Calculated properties

Compound, System, Theory, Remark, Result
isolated slab with 6 metal-atom layers built from bulk ferroelectric Pca21 ZrO2 in the (100) orientation, "c-axis polarization, 1 H2O added to each side of the slab, in-plane cell area 26 Å²", r²SCAN+rVV10, not checked against measurements; sensitive to the arrangement of H; the k-mesh can miss a band edge, IP (average of both sides) 7.14 eV; electron affinity averaged over both surfaces 2.69 eV; calculated bandgap (counting any surface states) 4.45 eV
isolated slab with 6 metal-atom layers built from bulk ferroelectric Pca21 Hf0.5Zr0.5O2 in the (100) orientation, "c is the polar axis, cation planes alternate between Hf and Zr, in-plane strain -1.5% (biaxial), nothing adsorbed", HSE06 on r²SCAN+rVV10 geometries, this method missed its lab check; the k-mesh can miss a band edge, depth of the bulk valence band maximum below the vacuum level of the positive polar face 8.65 eV; ionization energy from the bulk VBM at the negative polar surface 8.85 eV
a free-standing (112) film of 8 cation layers cut from tetragonal (P42/nmc) HfO2, "indexed on a 3.6 × 3.6 × 5.2 Å cell, with 3 × (O replaced by NH) on each face per 36 Å² cell", HSE06 on r²SCAN+rVV10 geometries, this method missed its lab check; sensitive to the arrangement of H; the k-mesh can miss a band edge, ionization energy from the bulk VBM averaged over both surfaces 6.12 eV